First-principles data

amorphous InGaZnO4 (cooled at 3 K/ps), O atom (neighbours Ga at 1.81 Å (which has 3 O), In at 2.15 Å (6 O), In at 2.23 Å (5 O); 2.15 Å from the defect) at an O vacancy (charge +1; the missing O was bonded to 2 In, 1 Ga and 1 Zn; nearest metals Ga at 1.5 Å, Zn at 2.0 Å, In at 2.1 Å, In at 2.6 Å and Zn at 3.3 Å)
functional: LAK on r2SCAN geometries
remark: a learned potential made the glass; this form is never the stable one in HSE06
Ns↑ − Ns↓ in the atom's PAW sphere: 0.007 electrons
l = 1 projected spin population in the atom's PAW augmentation sphere: 0.111 electrons